Computed values

| compound | symmetry | functional | spin moment of Ru [μB] |
|---|---|---|---|
| layered perovskite SRO214 | I4/mmm, #139 | LAK | 1.13 |